{"formula": "largely disordered PbTi on amorphous HfO2 with 2 O/nm² between them", "xc": "r2SCAN", "remark": "a learned potential made the glass; this method failed its lab check", "EWF [eV]": 3.734}
{"formula": "crystalline Os3Tc on amorphous Al2O3 with 4.5 O/nm² between them", "xc": "r2SCAN", "remark": "a learned potential made the glass; this method failed its lab check", "EWF [eV]": 5.249}
{"formula": "crystalline HfZrN2 on amorphous ZrO2 with 4.5 O/nm² between them", "xc": "r2SCAN", "remark": "a learned potential made the glass; this method failed its lab check", "EWF [eV]": 3.730}
{"formula": "largely disordered Ba gate on a-Al2O3, with 4.5 interfacial O atoms per nm²", "xc": "r2SCAN", "remark": "a learned potential made the glass; this method failed its lab check", "EWF [eV]": 3.049}